Simulation summary

PBEsol predicts that Ta2Si (P-3m1, #164) (-3% isotropic strain within the (10-10) plane) has a volume per atom of 16.9 Å3/atom. HISS predicts that Bi2AsN (P4/mmm, #123) has a volume per atom of 21.5 Å3/atom. HSE06 gives Ti6GaAs2 (P-62m, #189) a volume per atom of 16.0 Å3/atom. WC gives BaSrAg2Ge6 (Amm2, #38) a volume per atom of 22.0 Å3/atom. optB88-vdW gives LaYPdZn (Amm2) a volume per atom of 24.6 Å3/atom. r2SCAN predicts that In3AlSbAs3 (Cm, #8) has a volume per atom of 28.5 Å3/atom. r2SCAN predicts that AlB3N4 (P-43m, #215) (ε_[111] = +3%, uniaxial) has a volume per atom of 7.1 Å3/atom. PBEsol predicts that Au6Cu (P4/mmm, #123) has a volume per atom of 17.6 Å3/atom.